Compound	Space group	Theory	Shear modulus G [GPa]	Young's modulus E [GPa]
YAlN2	Pna21	r²SCAN	57	153
SrPd3Cu2	P6/mmm	r2SCAN+rVV10	53	139
MgHgZn2Se4	I-42m	r²SCAN	21	57
Zr3AlC2 MAX phase	-	r²SCAN	113	271
NiFeGaO4	P4122	r²SCAN	81	214
TlNb12Te16	Cm	r2SCAN+rVV10	41	102
C15 CaPt2	Fd-3m	r2SCAN+rVV10	69	180
CsNdO2	P63/mmc	r²SCAN	37	95
ordered Ga0.75Al0.25P	I-42m	r²SCAN	56	139
sodium gadolinium sulfide	R-3m	r²SCAN	32	78
CsK4Bi4	C2/m	r2SCAN+rVV10	7	19
InGeSe3	R-3	r²SCAN	14	35
Ca19In8N7	Fm-3m	r²SCAN	37	89
FeVTe3	P21/m	r2SCAN+rVV10	18	44
Y3MnNi8	R3m	r²SCAN	55	146
BaSrRuO4	I4mm	r²SCAN	67	173